AgHfPdRh (space group No. 47) | DFT-HSE06 | elastic Debye temperature: 328.2 K
BaLaTe2 (space group No. 123) | DFT-PBEsol | elastic Debye temperature: 195.4 K
Mo2P4TaW (space group No. 25) | DFT-PBEsol | elastic Debye temperature: 514.1 K
MgNb2O6 (space group No. 12) | MACE-MPA-0 (machine-learned potential) | elastic Debye temperature: 446.8 K
ordered InSn0.5Ge0.5S2 (space group No. 10) | DFT-HSE06 | elastic Debye temperature: 257.0 K
ordered Mg0.5Cd0.25Zn0.25Te (space group No. 121) | DFT-PBEsol | elastic Debye temperature: 182.7 K
Ag2CaS3SeSi (space group No. 1) | DFT-PBEsol | elastic Debye temperature: 202.6 K
MgHgZn2Se4 (space group P-4m2) | HISS | elastic Debye temperature: 233.9 K
S2Se6Sn2WZr (space group No. 12) | PET-MAD-S 1.6 (machine-learned potential) | elastic Debye temperature: 217.6 K
PbS4Si (space group No. 82) | DFT-PBEsol | elastic Debye temperature: 174.3 K
D022 Pt3Ta | DFT-HSE06 | elastic Debye temperature: 329.8 K
O4SiZn2 (space group No. 121) | DFT-PBEsol | elastic Debye temperature: 413.6 K; vs expt.: O4SiZn2 (willemite, R-3): Debye temperature = 815 K (298 K, calorimetric, effective value from heat capacity at room temperature)
AgCuSiTe4Zn (space group No. 82) | HSE03+SOC | elastic Debye temperature: 209.9 K
GaNbO6Pb2 (space group No. 123) | DFT-PBEsol | elastic Debye temperature: 460.1 K
AuSiSr (space group No. 187) | HSEsol | elastic Debye temperature: 242.7 K
Al3Cu5 (space group No. 65) | DFT-PBEsol | elastic Debye temperature: 432.8 K